{"compound": "AuBi", "space_group": "No. 63", "method": "r2SCAN meta-GGA", "mean Bader charge on gold atoms [e]": -0.58, "mean Bader charge on bismuth atoms [e]": 0.58}
{"compound": "CrCoNi2", "space_group": "I-4m2", "method": "r2SCAN meta-GGA", "mean Bader charge on chromium atoms [e]": 0.80, "mean Bader charge on cobalt atoms [e]": -0.12, "mean Bader charge on nickel atoms [e]": -0.34}
{"compound": "HfNbGe", "space_group": "No. 62", "method": "r2SCAN meta-GGA", "mean Bader charge on hafnium atoms [e]": 1.34, "mean Bader charge on niobium atoms [e]": 0.31, "mean Bader charge on germanium atoms [e]": -1.65}
{"compound": "Cs2Rb3InI6", "space_group": "C2/m", "method": "r²SCAN+rVV10", "mean Bader charge on cesium atoms [e]": 0.81, "mean Bader charge on rubidium atoms [e]": 0.82, "mean Bader charge on indium atoms [e]": 0.65, "mean Bader charge on iodine atoms [e]": -0.79}
{"compound": "Sc3PtC", "space_group": "No. 221", "method": "r2SCAN meta-GGA", "mean Bader charge on scandium atoms [e]": 1.63, "mean Bader charge on platinum atoms [e]": -2.63, "mean Bader charge on carbon atoms [e]": -2.27}
{"compound": "LaPuO5", "space_group": "No. 15", "method": "r²SCAN+U", "mean Bader charge on lanthanum atoms [e]": 2.26, "mean Bader charge on plutonium atoms [e]": 2.81, "mean Bader charge on oxygen atoms [e]": -1.01}
{"compound": "Ti5NbMn4", "space_group": "No. 123", "method": "r2SCAN meta-GGA", "mean Bader charge on titanium atoms [e]": 1.07, "mean Bader charge on niobium atoms [e]": -0.60, "mean Bader charge on manganese atoms [e]": -1.19}
{"compound": "Pd2Pt5Ag", "space_group": "No. 55", "method": "r2SCAN meta-GGA", "mean Bader charge on palladium atoms [e]": 0.14, "mean Bader charge on platinum atoms [e]": -0.11, "mean Bader charge on silver atoms [e]": 0.27}
{"compound": "C24H28O11S2", "space_group": "C2", "method": "r²SCAN+rVV10", "mean Bader charge on carbon atoms [e]": 0.22, "mean Bader charge on hydrogen atoms [e]": 0.07, "mean Bader charge on oxygen atoms [e]": -1.26, "mean Bader charge on sulfur atoms [e]": 3.27}
{"compound": "Pd8Al2Sb", "space_group": "No. 12", "method": "r2SCAN meta-GGA", "mean Bader charge on palladium atoms [e]": -0.56, "mean Bader charge on aluminum atoms [e]": 1.95, "mean Bader charge on antimony atoms [e]": 0.59}
{"compound": "Tl-1201 (TlBa2CuO5)", "method": "r2SCAN meta-GGA", "mean Bader charge on thallium atoms [e]": 1.42, "mean Bader charge on barium atoms [e]": 1.57, "mean Bader charge on copper atoms [e]": 1.21, "mean Bader charge on oxygen atoms [e]": -1.15}
{"compound": "Y5CTe4", "space_group": "I4", "method": "r²SCAN+rVV10", "mean Bader charge on yttrium atoms [e]": 1.67, "mean Bader charge on carbon atoms [e]": -2.41, "mean Bader charge on tellurium atoms [e]": -1.48}
{"compound": "Sr4TiRuO8", "space_group": "No. 65", "method": "r2SCAN meta-GGA", "mean Bader charge on strontium atoms [e]": 1.60, "mean Bader charge on titanium atoms [e]": 2.29, "mean Bader charge on ruthenium atoms [e]": 1.84, "mean Bader charge on oxygen atoms [e]": -1.32}
{"compound": "NaBaIrF6", "space_group": "No. 149", "method": "r2SCAN meta-GGA", "mean Bader charge on sodium atoms [e]": 0.90, "mean Bader charge on barium atoms [e]": 1.77, "mean Bader charge on iridium atoms [e]": 1.72, "mean Bader charge on fluorine atoms [e]": -0.73}
{"compound": "BaPdAg", "space_group": "No. 187", "method": "r2SCAN meta-GGA", "mean Bader charge on barium atoms [e]": 1.30, "mean Bader charge on palladium atoms [e]": -0.82, "mean Bader charge on silver atoms [e]": -0.48}
{"compound": "Ba6RhAs2Br3", "space_group": "No. 12", "method": "r²SCAN+rVV10", "mean Bader charge on barium atoms [e]": 1.30, "mean Bader charge on rhodium atoms [e]": -1.59, "mean Bader charge on arsenic atoms [e]": -1.83, "mean Bader charge on bromine atoms [e]": -0.86}
{"compound": "Ti2Si", "space_group": "No. 194", "method": "r2SCAN meta-GGA", "mean Bader charge on titanium atoms [e]": 0.91, "mean Bader charge on silicon atoms [e]": -1.81}
{"compound": "CsAgZrS3", "space_group": "P21/m", "method": "r²SCAN+rVV10", "mean Bader charge on cesium atoms [e]": 0.82, "mean Bader charge on silver atoms [e]": 0.28, "mean Bader charge on zirconium atoms [e]": 2.18, "mean Bader charge on sulfur atoms [e]": -1.09}
{"compound": "HfZrPd4Zn2", "space_group": "No. 123", "method": "r2SCAN meta-GGA", "mean Bader charge on hafnium atoms [e]": 1.81, "mean Bader charge on zirconium atoms [e]": 1.76, "mean Bader charge on palladium atoms [e]": -0.99, "mean Bader charge on zinc atoms [e]": 0.20}
{"compound": "RuRhIn2", "space_group": "No. 225", "method": "r2SCAN meta-GGA", "mean Bader charge on ruthenium atoms [e]": -0.59, "mean Bader charge on rhodium atoms [e]": -0.71, "mean Bader charge on indium atoms [e]": 0.65}
{"compound": "SrFeHf2N4", "space_group": "No. 63", "method": "r2SCAN meta-GGA", "mean Bader charge on strontium atoms [e]": 1.46, "mean Bader charge on iron atoms [e]": 1.06, "mean Bader charge on hafnium atoms [e]": 2.30, "mean Bader charge on nitrogen atoms [e]": -1.78}
{"compound": "Ti2Sn3O10", "space_group": "No. 35", "method": "r2SCAN meta-GGA", "mean Bader charge on titanium atoms [e]": 2.40, "mean Bader charge on tin atoms [e]": 2.62, "mean Bader charge on oxygen atoms [e]": -1.27}
{"compound": "SrSc2Ga4", "space_group": "No. 71", "method": "r2SCAN meta-GGA", "mean Bader charge on strontium atoms [e]": 1.32, "mean Bader charge on scandium atoms [e]": 1.51, "mean Bader charge on gallium atoms [e]": -1.09}
{"compound": "BaZn3P3", "space_group": "No. 223", "method": "r2SCAN meta-GGA", "mean Bader charge on barium atoms [e]": 1.51, "mean Bader charge on zinc atoms [e]": 0.52, "mean Bader charge on phosphorus atoms [e]": -1.02}